First-principles data

When interstitial Mn in alpha-AlF3 (R-3c) is calculated with DFT-HSE06 (remark: a lower state may be missing; less sure for a partly filled d or f shell; the host's gap may be too narrow; the guest may have taken a host atom's site; this method missed its lab check), the transition level above valence band (+1/-1) is 8.70 eV and the transition level below conduction band (+1/-1) is 1.85 eV.